DFT results

| Compound | Symmetry | Case | Functional | Remark | ΔEf [eV] |
|---|---|---|---|---|---|
| Sr3Mg2 | P4/mmm | neutral Sr vacancy (site 4 of 4), 40-atom cell, Mg-rich | GGA-PBEsol | - | 1.28 |
| Y8Sb3PTe4 | R-3m | neutral Te vacancy (site 1 of 2), 32-atom cell, from the pure elements | SevenNet-0 (machine-learned potential) | - | 3.53 |
| MgWPd6 | P4/mmm | neutral Mg-on-W antisite, 32-atom cell, from the pure elements | r²SCAN+D3(BJ) | doubtful: it includes the strain energy of another functional's geometry | -2.20 |
| AgBiOSe | P4/nmm | neutral Ag self-interstitial, 32-atom cell, from the pure elements | HSE06 | doubtful: it includes the strain energy of another functional's geometry | 2.26 |